{"formula": "Fe2TeO6", "sg": "P42/mnm", "case": "temperature: 300", "xc": "Boltzmann equation in PET-OMat, on a structure that the potential relaxed and DFT didn't", "directionally averaged lattice contribution to the thermal conductivity at 300 K (MLFF + BTE) [W m-1 K-1]": 16.48, "BTE-calculated κ_latt in the direction of easiest heat flow at 300 K (ML interatomic potential) [W m-1 K-1]": 20.39, "MLIP-BTE phonon thermal conductivity at 300 K, minimised over all directions [W m-1 K-1]": 14.53, "max/min LTC anisotropy at 300 K (MLIP-BTE)": 1.40, "mean phonon thermal conductivity κph at 300 K for isotopically pure material (Boltzmann transport, machine-learned force field) [W m-1 K-1]": 16.69, "average fractional linewidth Γ/ω at T = 300 K from the phonon BTE with an ML potential [%]": 1.28}